First-principles data

## FeIr2 [C2/m, no. 12], (001)-oriented surface, 12.1 Å film
r2SCAN results
remark: not the ground state
mean distance to the nearest neighbour: 2.605 Å
distance between the film's outermost nuclei: 10.48 Å
shortest distance between two atoms: 2.570 Å

## Y3Ru2Au [P4/mmm, no. 123], (110)-oriented surface, 9.6 Å film
LDA results
calculated band gap: 0.00 eV

## Sc2AsS [R-3m, no. 166], (11-20)-oriented surface, 7.5 Å film
r2SCAN results
mean distance to the nearest neighbour: 2.573 Å
distance between the film's outermost nuclei: 6.107 Å
shortest distance between two atoms: 2.508 Å

## LaRh4Sn6 [I-42m, no. 121], (001)-oriented surface, 14.4 Å film
BLYP results
density of states within about 0.2 eV of the Fermi level: 0.569 states/eV per atom

## BaAg5Zn2 [Immm, no. 71]
PBEsol results
lowest optical phonon at the zone centre (negative if imaginary): 44.31 cm⁻¹

## Ga4PSb3 [P-43m, no. 215]
PBEsol results
Poisson's ratio (Hill average): 0.253
Vickers hardness (empirical estimate): 5.153 GPa
longitudinal speed of sound in a polycrystal: 4.392 km/s
transverse speed of sound in a polycrystal: 2.527 km/s
elastic Debye temperature: 281.2 K

## ScGaAl [P-6m2, no. 187], scandium-site hafnium (Hf(Sc)), 1 in 12
HSE06 results
density of states within about 0.4 eV of the Fermi level: 0.292 states/eV per atom

## GeSi7 [Pmn21, no. 31], neutral antisite silicon on the germanium sublattice (Si(Ge)), 32-atom cell
GFN1-xTB (tight binding) results
calculated widest gap near the Fermi level: 0.462 eV
calculated gap between filled and empty levels: 0.462 eV

## Mg4Pd2GaAl [P-6m2], (11-20) surface, 8.8 Å film
r2SCAN results
mean distance to the nearest neighbour: 2.646 Å
distance between the film's outermost nuclei: 6.944 Å
shortest distance between two atoms: 2.414 Å

## Fe2Sb3 [R-3c, no. 167], (10-11)-oriented surface, 10.4 Å film
HISS results
remark: doubtful: it includes the strain energy of another functional's geometry
surface energy: 0.11 J/m2

## Pd2Cu2Sn [C2/m], (010) surface, 8.0 Å film
optB88-vdW results
density of states within about 0.2 eV of the Fermi level: 0.451 states/eV per atom

## YNiAl5 [P4/mmm, no. 123], yttrium-site hafnium (Hf(Y)), 1 in 4
r2SCAN results
density of states within about 0.4 eV of the Fermi level: 0.297 states/eV per atom

## Nb6VPt [I4/mmm, no. 139], neutral platinum vacancy (Vac(Pt)), 32-atom cell
r²SCAN+SOC results
density of states within about 0.4 eV of the Fermi level: 1.001 states/eV per atom

## Mg2Sc2MnS6 [C2/m, no. 12], (110)-oriented surface, 15.7 Å film
r2SCAN results
electron affinity: 3.96 eV

## Y2Ni2Ga [Immm, no. 71], (010)-oriented surface, 13.2 Å film
LDA results
remark: doubtful: it includes the strain energy of another functional's geometry
surface energy: 1.60 J/m2

## rocksalt GaTe, (110)-oriented surface, 10.2 Å film
r2SCAN results
mean distance to the nearest neighbour: 2.841 Å
distance between the film's outermost nuclei: 8.474 Å
shortest distance between two atoms: 2.793 Å